{"compound": "InGaZnO4 (indium gallium zinc oxide)", "space_group": "P2/m, #10", "system": "Ir_Ga defect, Ga and Zn ordered in rows, charge +2", "method": "r²SCAN", "remark": "such values missed their lab check, which had only other elements", "ΔEB(Ga 2p) w.r.t. perfect bulk (initial-state approx., 1 atom, 3.2 Å from defect center) [eV]": 0.94, "initial-state Zn 2p core-level binding-energy shift relative to the perfect crystal, averaged over 2 atoms 3.2 Å from the defect center [eV]": 0.90, "initial-state Ga 2p core-level binding-energy shift relative to the perfect crystal, averaged over 2 atoms 3.4 Å from the defect center [eV]": 0.94, "zinc 2p initial-state chemical shift in binding energy, referenced to the perfect lattice and averaged over the 2 atoms in the lower-valued of 2 distinct sets lying 3.4 Å from the centre of the defect [eV]": 1.00, "initial-state Zn 2p core-level binding energy shift relative to the pristine crystal, averaged over 2 atoms at 3.4 Å from the defect center (higher value of 2 inequivalent site types at that distance) [eV]": 1.13, "ΔEB(In 3d) w.r.t. perfect bulk (initial-state approx., 1 atom, 3.7 Å from defect center) [eV]": 0.55}
{"compound": "NH3* → NH2* + H* on Ru(0001) already carrying 9.8 × 10¹⁴ CH/cm²", "system": "1.02 nm² cell", "method": "rev-vdW-DF2", "remark": "not checked against measurements", "reaction energy at infinite separation of the adsorbed species [eV]": -0.10}
{"compound": "Σ3 (77-8)/(-1-14) [1-10] asymmetric tilt GB in bcc Mo", "method": "RPBE", "remark": "the same calculation in r2SCAN missed its lab check", "γGB [J m⁻²]": 0.875}
{"compound": "m-HfO2", "system": "F_O–C_O complex, charge +2, at a 3-fold site of O, C1 symmetry, atom: the defect's C, with 1 O and 2 Hf as neighbours", "method": "r²SCAN", "single-atom spring constant k_max along the stiffest direction with all other atoms clamped [eV/Å²]": 28.2, "second-largest eigenvalue of the single-atom Hessian (all other atoms frozen) [eV/Å²]": 11.6, "self-force constant along the softest principal axis with the rest of the lattice frozen [eV/Å²]": 6.89}
{"compound": "amorphous SiO2 surface bearing 4.1 OH groups per nm²", "system": "tetrakis(dimethylamido)hafnium adsorbed on a full inhibitor layer of 2,2,6,6-tetramethyl-3,5-heptanedione (enol) (bound by Hthd + OH* → C11H19O2* + H2O; 1.4 per nm²), less one molecule per cell,, 1.45 nm² cell", "method": "transition-state theory on ωB97M-V//r²SCAN+rVV10", "remark": "not checked against measurements; one patch of a glass that a learned potential made; the slab has a lower form; with estimated vibrations", "kB T² d ln k_des/dT for molecular desorption at 250 °C [eV]": 1.19, "log10 k_des (k_des in s⁻¹) for desorption of the intact molecule at 150 °C": 8.1, "log10 k_des (k_des in s⁻¹) for desorption of the intact molecule at 250 °C": 10.8, "log10 k_des (k_des in s⁻¹) for desorption of the intact molecule at 350 °C": 12.6}
{"compound": "InCl3 adsorbed on Si(100)-(2×1), with one Cl on each dimer atom", "system": "coverage 0.85 per nm², intact", "method": "ωB97M-V//r²SCAN+rVV10", "remark": "not checked against measurements; counts from the monomer, though the vapour can be largely dimers", "E_ads (negative for stable adsorption) [eV]": -0.53}
{"compound": "formation of the loosely bound complex Si(NH3)⁻ and a free F atom by DEA to SiF(NH3) in the gas phase", "method": "B2GP-PLYP-D3(BJ)//ωB97X-D3(BJ)", "remark": "not checked against measurements", "thermodynamic threshold (T = 0 K) [eV]": 5.32}